First-principles data

bare W(110), (cyclopentadienyl)tris(dimethylamido)hafnium adsorbed on a full inhibitor layer of bis(dimethylamino)dimethylsilane (bound by SiMe2(NMe2)2 → SiC4H12N* + C2H6N*; 1.3 per nm²), 1.48 nm² cell | r2SCAN+rVV10 | interatomic distance of the closest molecule–inhibitor hydrogen–hydrogen pair 2.13 Å | z(Hf, precursor) − z(top heavy atom, undisturbed layer) 3.3 Å | sum of the Bader net atomic charges over the adsorbed molecule -0.01 e
Ru (0001), bare, tetrakis(tert-butoxo)hafnium adsorbed on a full inhibitor layer of butylphosphonic acid (bound by BuPO3H2 → PC4H10O3* + ½ H2; 5.7 per nm²), less one molecule per cell,, 1.57 nm² supercell | r2SCAN+rVV10 (remark: the reference layer relaxed to a lower form) | interatomic distance of the closest molecule–inhibitor hydrogen–hydrogen pair 2.20 Å | z(Hf, precursor) − z(top heavy atom, undisturbed layer) 2.8 Å | sum of the Bader net atomic charges over the adsorbed molecule 0.02 e